Calculated properties

crystal & space group & system & theory & remark & result \\
\hline
cubic Pd3Se4 (palladium selenide) & No. 227 & (110) slab & r²SCAN & - & surface energy 0.62 J/m² \\
monoclinic Mg2RhSi2 (magnesium rhodium silicide) & No. 12 & - & r²SCAN & - & formation energy -0.50 eV per atom \\
trigonal Mn2Co3Si (manganese cobalt silicide) & No. 164 & - & r²SCAN, from the Fermi surface & - & mean plasma frequency 2.96 eV \\
SmZnTl & P63/mmc & - & r²SCAN & - & volume 23.9 Å³ per atom \\
rhombohedral TlSmS2 (thallium samarium sulfide) & No. 166 & (10-14) slab, against: water & band alignment in G0W0 (on r²SCAN's bands) & 4f levels left out & ionisation energy by G0W0 5.13 eV; electron affinity by G0W0 2.39 eV; margin for making hydrogen at pH 7 by G0W0 1.64 eV; margin for making oxygen at pH 7 by G0W0 -0.12 eV; limiting margin for splitting neutral water by G0W0 -0.12 eV \\
orthorhombic CuMg2GaS4 (copper magnesium gallium sulfide) & No. 31 & (110) slab & r²SCAN & - & surface energy 0.50 J/m² \\
orthorhombic GeHfSe3 & No. 62 & neutral V_Hf defect, Hf-rich chemical potentials & r²SCAN+rVV10 & - & formation energy 6.62 eV \\
orthorhombic Pd3Pb2Te (palladium lead telluride) & No. 63 & - & r²SCAN & - & bulk modulus 93 GPa \\